Calculated properties

PBE, with faces that a learned potential relaxed and DFT didn't gives GdBC (#187) (face: (0 0 1)) a formation energy of a 5 nm particle, from slabs that a learned potential relaxed and DFT didn't of -0.152 eV per atom.

r²SCAN, with faces that a learned potential relaxed and DFT didn't predicts that Eu2O2S (#164) (face: (0 0 1)) has a formation energy of a 5 nm particle, from slabs that a learned potential relaxed and DFT didn't of -2.708 eV per atom.